Computed values

We ran r2SCAN on r2SCAN+rVV10 geometries on a surface O atom (bonded to Si, and to Ta of the adsorbate; 0.4 Å below the adsorbate-free surface's top heavy atom) beside reacted Ta(NMe2)5 (turned into C10H31N5Ta (with H from the slab, on O)) on non-crystalline SiO₂ carrying 4.1 OH per nm² of surface (surface coverage 0.69 nm⁻²) (remark: one small patch, and a learned potential made the glass; the surface is metastable, as it has a lower form; other products may be lower) and found that its ground-state q_Bader(O) is -1.48 e and its final-state Bader charge of O, including the core-hole charge is -0.85 e.
We ran ωB97M(2)//PBE0-D3(BJ) on the gas-phase reaction GeCl3(NiPr2) → GeCl3(NHiPr) + propene (remark: not checked against measurements) and found that its enthalpy of activation at 298 K (one step) is 279.1 kJ mol⁻¹.
When an O atom (bonded to 3 In; 3.32 Å from the defect) at an O vacancy (charge 0; the missing O was bonded to 4 In; nearest metals In at 2.0 Å, In at 2.1 Å, In at 2.5 Å, In at 2.5 Å and Ga at 3.5 Å) in low-density non-crystalline InGaZnO₄ (mass density 5.53 g/cm³) is calculated with LAK on r2SCAN geometries (remark: such values missed their lab check; a learned potential made the glass), the ¹⁷O C_Q is 4.61 MHz.
We ran ωB97M-V//r2SCAN+rVV10 on NF₃ adsorbed on the β-Si₃N₄(0001) surface bearing 6.0 F and 6.0 NH groups per nm² (adsorbed without dissociation, 0.67/nm²) (remark: not checked against measurements) and found that its ΔE_ads (negative means binding) is -0.26 eV.
When a Hf atom (bonded to 4 F, and to 3 O of the surface) of intact adsorbed HfF4 on non-crystalline HfO₂ carrying 6.7 OH per nm² of surface (surface coverage 0.84 nm⁻²) is calculated with HSE06 ΔSCF on r2SCAN+rVV10 geometries (remark: its lab check passed, but had no case like this; one small patch, and a learned potential made the glass; its calibration, in a metal, may not carry over; less sure for a transition metal in a compound), the binding energy Eb of the hafnium 4f7/2 level with respect to the vacuum level of the surface without adsorbates (calibrated to one measured line) is 22.01 eV.
When the gas-phase dissociative electron attachment e⁻ + MoCl4(OEt) → MoCl3(OEt)⁻ + Cl is calculated with r2SCAN-D4//ωB97X-D3(BJ) (remark: not checked against measurements), the reaction threshold energy from thermochemistry at 0 K is 0.48 eV.
When the reaction SiHCl* → SiCl* + H* (decomposition of an adsorbed fragment; the group's H moves to a surface Ge atom that is bonded to its site) bridging neighbouring atoms of two dimers in one row (Ge and Ge) on otherwise clean 1 ML Ge/Si(001)-(2×1) (2.36 nm² simulation cell) is calculated with r2SCAN+rVV10 (remark: a state with two lone dangling bonds may have a lower, spin-polarized form; the initial surface has a lower form), the zero-point energy correction to the reaction energy is -0.02 eV.
We ran rev-vdW-DF2 on H₂O* dissociation into OH* + H* on the Ru(101̄5) surface at an acac coverage of 1.8 nm⁻² (1.69 nm² cell, acac: acetylacetonate) (remark: not checked against measurements) and found that its reaction energy relative to isolated adsorbed species, without coadsorbate interactions is -0.49 eV.
When ZrO₂ with the monoclinic P21/c structure and dual cation substitution by Lu (6.25%) and Ta (6.25%) (zero pressure, one Zr₂₈Lu₂Ta₂O₆₄ SQS) is calculated with r2SCAN+rVV10, the average clamped static dielectric constant is 20.0, the lowest principal static κ at fixed strain is 16.2, the intermediate principal component of the static permittivity tensor (clamped) is 21.1 and the maximum principal value of the clamped static dielectric tensor (constant strain) is 22.7.
When the gas-phase ion-pair formation e⁻ + Ni(CO)3(thf) → Ni(CO)3⁻ + THF⁺ + e⁻ (thf: tetrahydrofuran) is calculated with B2GP-PLYP-D3(BJ)//ωB97X-D3(BJ) (remark: not checked against measurements; spin-contaminated), the reaction threshold energy from thermochemistry at 0 K is 9.22 eV.
When a Ga atom (bonded to 5 O at 1.88 to 1.98 Å) in amorphous In-Ga-O with In:Ga = 1:5 (pristine, quenched model 1) is calculated with HSE06 on r2SCAN geometries (remark: such values missed their lab check; a learned potential made the glass), the ⁷¹Ga quadrupole coupling C_Q (eQV_zz/h) is -16.9 MHz.
When COS adsorbed on Si(100)-(2×1), with one Cl on each dimer atom (coverage 0.85 per nm², intact) is calculated with ωB97M-V//r2SCAN+rVV10 (remark: not checked against measurements), the ΔE_ads (negative means binding) is -0.19 eV.